Calculated properties

We ran LAK on Cu$_3$Ni (Pm$\bar{3}$m) (remark: doubtful: it includes the strain energy of another functional's geometry) and found that its energy of mixing from Ni and Cu in the Fm-3m structure is 54.76 meV/atom. When L10 CuNi (P4/mmm) is calculated with PBE, the energy of mixing from Ni and Cu in the Fm-3m structure is 48.35 meV/atom.